Within r²SCAN+rVV10, the etch step (*CH2)Si(CH3)3 + HCl(g) → *CH3 + SiCl(CH3)3(g) (HCl breaking the last Si-C back bond) on hydroxylated α-cristobalite SiO2(101) (4.9 OH/nm², single silanols) (cell area 1.63 nm²) is found to have a ZPE correction to the activation energy from the adsorbed state of 0.04 eV, a vibrational zero-point correction to the saddle-point energy relative to the infinitely separated reactants of 0.11 eV, a change in zero-point energy upon adsorption, before reaction of 0.07 eV and a ZPVE term in ΔE_r (sep. reactants → sep. products) of 0.11 eV.

A Zn atom (neighbours O at 1.90, 1.96 and 2.09 Å; nearest metal Ga at 2.57 Å; 1.41 Å from the defect) at an O vacancy (charge +1; the missing O was bonded to 2 Ga and 1 Zn; nearest metals Zn at 1.4 Å, Ga at 2.1 Å, Ga at 2.5 Å, Ga at 2.7 Å and Ga at 3.3 Å) in amorphous Ga-Zn oxide (Ga:Zn = 1:2) was studied in HSE06 on r²SCAN geometries (remark: a learned potential made the glass; this form is never the stable one in HSE06), where its s-orbital spin population in the atom's PAW sphere equals 0.029 electrons, its atomic p spin population (PAW sphere) equals 0.037 electrons and its on-site d spin population (PAW sphere) equals 0.029 electrons.

Diffusion of interstitial sulfur in Ni2Al3 (P-3m1) (stable configuration: substitutional S on the Ni sublattice plus the ejected Ni atom) was studied in RPBE on rescaled r²SCAN geometries (remark: not checked against measurements; the lowest interstitial has a host atom off its site, which may take a high barrier to reach; in the undisturbed crystal it would dissolve less, bind to vacancies more strongly and perhaps move faster; reaching this path from the most stable site may cost more), where its diffusion barrier in the (001) plane without zero-point correction equals 0.84 eV and its energy barrier to diffusion parallel to the (001) plane with zero-point vibrational energy from r2SCAN equals 0.82 eV.

Within DFT-PBEsol, the band of the C-C stretch of CH3 bonded to C (mixed with the N-C stretch of CH3 bonded to N; the 2nd highest in wavenumber of 3 such; 2 modes per cell) at the reacting site after the step Hf(NEtMe)4 → Hf(NEtMe)3* + NEtMe* on clean β-Si3N4(0001) slab (1.5 nm² surface cell) (remark: such values missed their lab check in r2SCAN+rVV10; the product may have lower forms) is found to have a harmonic vibrational frequency (intensity-weighted average) of 984 cm-1.

Within DFT-PBEsol, HfO2:S in the polar Pca21 orthorhombic phase, 6.25% anion-site substitution (Hf32O60S4 periodic cell, no epitaxial constraint, relaxed lattice) is found to have a one third of the trace of the static dielectric tensor at fixed strain of 25.5, an ε_aa(0) at fixed strain, a being the long axis of 22.0, a clamped static relative permittivity along b of 25.9 and a static dielectric constant parallel to the polarization axis c at constant strain of 28.6.

A niobium substitutional on gallium (Nb_Ga) in monoclinic Ga2O3 (Ga site with O coordination number 6 and average bond distance 2.00 Å, supercell moment 0 μB for charge +2, 1 μB for charge +1) was studied in DFT-r2SCAN (remark: such values missed their lab check), where its E_rel (q = +2, from the q = +1 geometry) equals 0.99 eV, its Huang–Rhys S of the final charge state +2 after a vertical transition at the geometry of charge state +1 equals 20, its effective vibrational energy ħΩ of the charge +2 state along the +2/+1 configuration coordinate equals 43 meV and its effective vibrational energy ħΩ of the charge +1 state along the +2/+1 configuration coordinate equals 42 meV.

F on O's site next to Ti on Hf's site in HfZrO4 (Pc) (polar orthorhombic phase, Hf and Zr in alternate (001) planes, charge 0, spin 1/2, on the O site with 2 Hf and 1 Zr at a mean 2.11 Å, about C1 symmetry, nucleus: Zr with 7 O at 2.04 to 2.25 Å, 3.35 Å from the atom with the most spin) was studied in DD-PBE0 on HSE06 geometries (remark: hardly checked against measurements for such a metal; the isotropic part is numerically unsure by about 3 MHz; the isotropic part lacks core polarization), where its ⁹¹Zr isotropic hyperfine coupling constant equals -7.18 MHz.

A Ga atom (with a share of the trapped electrons; neighbours O at 1.86, 1.87 and 2.05 Å; nearest metal Zn at 2.40 Å; 2.12 Å from the defect) at an O vacancy with one H 2.5 Å away (charge -1; as H on metal; the missing O was bonded to 2 Ga and 2 Zn; the metals nearest to the vacant site are Zn at 1.6 Å, Ga at 2.1 Å, Ga at 2.2 Å, Zn at 2.4 Å and Ga at 3.6 Å) in non-crystalline Ga-Zn oxide of metal composition Ga:Zn = 2:1 was studied in DFT-r2SCAN (remark: not checked against measurements; a learned potential made the glass; metals trap two of the electrons; without the cell's charged background, about 0.2 eV higher per unit of positive charge; with the core hole its sign may differ), where its initial-state Ga 1s binding energy relative to the average for gallium in the defect-free film equals -0.48 eV and its Ga 1s binding energy shift in the initial-state approximation, relative to the same atom without the defect equals -0.59 eV.

Within DFT-r2SCAN, an O atom (bonded to 1 In, 1 Ga and 2 Zn; 3.04 Å from the defect) at an O vacancy (charge 0; the missing O was bonded to 3 In and 1 Zn; nearest metals In at 1.8 Å, Zn at 2.1 Å, In at 2.3 Å, In at 2.3 Å and Ga at 3.3 Å) in amorphous 2:1:1 indium-gallium-zinc oxide (remark: not checked against measurements; a learned potential made the glass; with the core hole its sign may differ) is found to have an initial-state O 1s binding energy relative to the average for oxygen in the defect-free film of 0.40 eV and an O 1s binding energy shift in the initial-state approximation, relative to the same atom without the defect of 0.23 eV.

Interstitial Ar in alpha-As2Te3 (C2/m) was studied in r²SCAN+rVV10 (remark: this charge state isn't settled), where its shortest Ar–Te bond length, q = +2 equals 3.09 angstrom and its shortest Ar–Te bond length, q = 0 equals 3.08 angstrom.

A germanium substitutional on aluminum (Ge_Al) in alpha-Al2O3 (N↑ − N↓ equivalent to 0 μB at q = +1 and 1 μB at q = 0) was studied in DFT-r2SCAN (remark: one charge is never the lowest (negative U); such values missed their lab check), where its E_rel (q = +1, from the q = 0 geometry) equals 2.00 eV, its Huang–Rhys S of the final charge state +1 after a vertical transition at the geometry of charge state 0 equals 28, its effective vibrational energy ħΩ of the charge +1 state along the +1/0 configuration coordinate equals 65 meV, its effective vibrational energy ħΩ of the charge 0 state along the +1/0 configuration coordinate equals 61 meV and its full width at half maximum of the emission band at 0 K for hole capture at charge 0 equals 0.84 eV.

Within HISS, a vacancy–silicon defect pair (V_O–Si_Hf) in m-HfO2 (oxygen site having 3 hafnium neighbours, mean distance 2.08 Å, excess of spin-up over spin-down worth 0 μB at charge -2 and 1 μB at charge -3, charge -3 relaxed to a metastable form) (remark: it has rearranged away from the named sites; one charge is never the lowest (negative U); this method missed its lab check) is found to have a (2−/3−) defect level above the top of the valence band of 6.20 eV and a (2−/3−) defect level below the bottom of the conduction band of 0.37 eV.

Within LAK ΔSCF on r²SCAN geometries, an In atom (neighbours O at 2.07, 2.09, 2.15, 2.25, 2.30, 2.35 and 2.50 Å; nearest metal Ga at 3.00 Å) in amorphous 1:4:1 indium-gallium-zinc oxide (quenched sample no. 5, free of defects) (remark: not checked against measurements; a learned potential made the glass) is found to have an In 3d XPS binding energy shift vs. the mean over In atoms in the defect-free film of -0.50 eV.

Within PBEsol on r²SCAN geometries, vacancy-mediated migration of iron in PtAl2 (Fm-3m) (Al-substitutional, in a pair with V_Al, rich limits at Δμ_i = 0 or zero vacancy formation energy, whichever is reached first, without other compounds) (remark: the same calculation in r2SCAN missed its lab check; diffusion in real samples may be far faster) is found to have a Q with thermal equilibrium vacancies (Pt-rich limit) of 2.15 eV and a Q with thermal equilibrium vacancies (Al-rich limit) of 3.45 eV.

Within HISS, oxygen vacancy (V_O) close to the interface between amorphous ZrO2 and amorphous Al2O3 (5.4 Å into the amorphous ZrO2 from interface 1, total charge 0, reaction: the O vacancy + H2 → 2 H on its cations) (remark: one path at one site in one model; the start was held apart, and is no minimum; the H2 is bound to the site; not checked against measurements) is found to have an energy difference between final and initial states, E_f − E_i of -1.76 eV.

an added argon atom in amorphous MoN (averaged over structural models, excluding tunneling) was studied in PBEsol + harmonic transition-state theory on rescaled r²SCAN geometries and vibrations (remark: not checked against measurements; the glass itself settled at a site, which makes this unsure; a saddle's energy may be too low, if the glass itself settled; a most stable site has a host atom moved to another place, and a lower one may have been missed; leaves out a cell with no converged saddle; for H in metallic glasses such barriers are mostly above the measured ones; a learned potential made the glass; may be off by several orders of magnitude), where its base-10 logarithm of the diffusivity in m²/s at 25 °C equals -90.4, its base-10 logarithm of the diffusivity in m²/s at 100 °C equals -73.8 and its base-10 logarithm of the diffusivity in m²/s at 400 °C equals -44.5.

Within PBEsol on r²SCAN+rVV10 geometries, (001)-oriented polar orthorhombic Hf0.5Zr0.5O2 (space group Pca2_1) between short-circuited titanium-terminated TiN(111) electrodes (t = 8 cation planes, cation-ordered alloy, rock-salt TiN strained to lattice-match the film, sharp single-domain model, P measured from the cubic fluorite phase, 1/2 O vacancies per outermost cation at the top interface, P directed toward the top interface) (remark: the same calculation in HSE06 missed its lab check; the film became distorted at an interface) is found to have an electron barrier Φ_e at the interface with negative bound polarization charge of 0.84 eV and an electron barrier Φ_e at the interface with positive bound polarization charge of 0.35 eV.

Within DFT-HSE06, a gallium–carbon defect pair (Ga_Si–C_Si) in 4H-SiC (P6_3mc) (4H polytype, charge 0, spin 1/2, on the hexagonal site of Si and the quasi-cubic site of Si, about Cs symmetry, nucleus: C with 3 Si at 1.85 to 1.88 Å and 1 Ga at 1.98 Å, 3.28 Å from the atom with the most spin, mean of 2 alike) is found to have an isotropic HFCC for ¹³C of 6.38 MHz, a dipolar part of the ¹³C hyperfine interaction, (A∥ − A_iso)/2 of 7.39 MHz, a N↑ − N↓ in the atom's Voronoi cell of 0.067 electrons, a s-orbital spin population in the atom's PAW sphere of 0.002 electrons and a PAW-sphere p spin population of the atom of 0.040 electrons.

Within BEEF-vdW on rev-vdW-DF2 geometries, an ordered monolayer of the carboxylic acid C19H38O2 (R-COOH → RCOO* + ½ H2, R = octadecyl) on bare Ru(0001) (remark: not checked against measurements; a small difference, which magnifies errors) is found to have an energy change per molecule added on taking the packing density from 3.97 to 4.54 per nm² (negative if energy is released) of -1.5 eV and an energy change per molecule added on taking the packing density from 4.54 to 5.29 per nm² (negative if energy is released) of -3.0 eV.

Within harmonic transition-state theory on RPBE//rev-vdW-DF2, the reaction HCOOH* → CHOH* + O* on Ir(111) precovered with 1.9 acac per nm² (1.61 nm² cell, acac: acetylacetonate) is found to have a base-10 logarithm of the forward reaction rate constant in s⁻¹ at 200 °C of 0.3, a base-10 logarithm of the forward reaction rate constant in s⁻¹ at 300 °C of 2.2, a base-10 logarithm of the forward reaction rate constant in s⁻¹ at 400 °C of 3.6 and a log10(k_rev/s⁻¹) at 300 °C, per site at unit coverages of 6.3.

A vacancy–yttrium defect pair (V_N–Y_Al) in wurtzite AlN (lowest-energy structure taken separately for each charge) was studied in DFT-HSE06 (remark: not checked against measurements), where its ε(+1/0) − E_VBM at ΔV/V = -1.5% (hydrostatic) equals 3.769 eV, its ε(+1/0) − E_VBM at ΔV/V = +1.5% (hydrostatic) equals 3.747 eV, its thermodynamic transition level ε(+1/0) relative to the valence band maximum under -2% biaxial strain in the (001) plane equals 3.824 eV, its thermodynamic transition level ε(+1/0) relative to the valence band maximum under +2% biaxial strain in the (001) plane equals 3.680 eV, its CTL (+1/0) from the valence band edge at -1% strain, [100] uniaxial loading, most favourable orientation equals 3.760 eV and its CTL (+1/0) from the valence band edge at +1% strain, [100] uniaxial loading, most favourable orientation equals 3.734 eV.

Within HSE06 (relaxed in HSE06), the F_O defect in a-Ga-Zn-O (Ga/Zn = 5/1) (Ga–O bond distances of 1.85, 1.86 and 1.96 Å at this oxygen site before the defect is introduced) (remark: a learned potential made the glass; not checked against measurements; one site in one model; one of its charges may have a lower form; may include the glass's own relaxation; includes a lasting rearrangement of the glass) is found to have a (1+/1−) defect level below the bottom of the conduction band of -0.32 eV.

polar orthorhombic Hf0.5Zr0.5O2 (space group Pca2_1) with 3.12% of the cations replaced by Sr and 3.12% by W (fully relaxed, one Hf15Zr15SrWO64 SQS, uniform shift-across (SA) switching path through Pbcm, O passing through the cation planes) was studied in DFT-PBEsol (remark: the same calculation in r2SCAN+rVV10 missed its lab check; real films switch at far lower fields), where its intrinsic coercive field for forward switching, from the steepest slope of the energy path equals 16.5 MV/cm and its intrinsic coercive field for backward switching, from the steepest slope of the energy path equals 18.3 MV/cm.

Within r²SCAN ΔSCF on r²SCAN+rVV10 geometries, an Al atom (bonded to O and 2 C, and to O of the surface) of intact adsorbed AlMe2(OiPr) on bare MgO(100) surface (adsorption density 0.71 nm⁻²) (remark: its lab check passed, but had no case like this; its calibration, in a metal, may not carry over) is found to have an Al 2p3/2 binding energy (referenced to the vacuum level of the adsorbate-free surface, calibrated to one measured line) of 77.28 eV.